Calculated properties

crystal; system; theory; remark; reaction energy of the ligand's uptake [eV]
fluorinated m-HfO2(-111) with 18.3 F/nm²; "reaction Hf* + F* + C2H6(g) → Hf(C2H5)* + HF(g) at a top Hf atom (originally bonded to 6 F; already out on the surface, 6.3 Å from its lattice site), on a reconstructed surface, cell area 1.31 nm²"; HSE06-D3(BJ)//r2SCAN+rVV10; "not checked against measurements; the surface has many rebuilt forms, and lower ones may exist; the surface is metastable, as it has a lower form"; 2.25